1. α-quartz silica, Mg-S pair (Mg_Si–S_O), charge -1, spin 1/2, about C1 symmetry, nucleus: Mg with 3 O at 1.83 to 1.89 Å and 1 S at 2.53 Å, part of the defect, 2.53 Å from the atom with the most spin: DD-PBE0 on HSE06 geometries (remark: the isotropic part lacks core polarization) isotropic hyperfine constant a(²⁵Mg) 1.23 MHz, anisotropic ²⁵Mg hyperfine coupling constant b (A∥ = a + 2b) -0.12 MHz
2. wurtzite aluminum nitride, Hf-Mg pair (Hf_Al–Mg_Al), charge -1, spin 1/2, about Cs symmetry, nucleus: Mg with 4 N at 2.01 to 2.07 Å, part of the defect, 3.11 Å from the atom with the most spin: DD-PBE0 on HSE06 geometries (remark: the isotropic part lacks core polarization) isotropic hyperfine constant a(²⁵Mg) 0.01 MHz, anisotropic ²⁵Mg hyperfine coupling constant b (A∥ = a + 2b) -0.05 MHz
3. monoclinic hafnia in P21/c, Mg-Nb pair (Mg_Hf–Nb_Hf), charge 0, spin 1/2, about C1 symmetry, nucleus: Mg with 6 O at 2.10 to 2.23 Å, part of the defect, 2.17 Å from the atom with the most spin: PBEsol on HSE06 geometries (remark: this charge is never the stable one; the isotropic part lacks core polarization) isotropic hyperfine constant a(²⁵Mg) 2.03 MHz, anisotropic ²⁵Mg hyperfine coupling constant b (A∥ = a + 2b) -0.18 MHz
4. beta-silicon nitride, Hf-Mg pair (Hf_Si–Mg_Si), charge -1, spin 1/2, about Cs symmetry, nucleus: Mg with 4 N at 1.90 to 2.01 Å, part of the defect, 2.01 Å from the atom with the most spin: DD-PBE0 on HSE06 geometries (remark: the isotropic part lacks core polarization) isotropic hyperfine constant a(²⁵Mg) 2.63 MHz, anisotropic ²⁵Mg hyperfine coupling constant b (A∥ = a + 2b) -0.20 MHz
5. periclase (magnesium oxide), Na-H pair (Na_Mg–H_i), charge -1, spin 1/2, about C3v symmetry, nucleus: Mg with 6 O at 2.05 to 2.14 Å, 3.45 Å from the atom with the most spin, mean of 6 alike: HSE06 (remark: this charge is never the stable one; the isotropic part lacks core polarization) isotropic hyperfine constant a(²⁵Mg) -0.33 MHz, anisotropic ²⁵Mg hyperfine coupling constant b (A∥ = a + 2b) -0.13 MHz
6. BN in F-43m, Mg on B's site next to a vacancy of N, charge +1, spin 1/2, about C3v symmetry, nucleus: Mg with 3 N at 1.91 Å, part of the defect, 2.48 Å from the atom with the most spin: HSE06 (remark: the isotropic part lacks core polarization) isotropic hyperfine constant a(²⁵Mg) -48.7 MHz, anisotropic ²⁵Mg hyperfine coupling constant b (A∥ = a + 2b) -5.16 MHz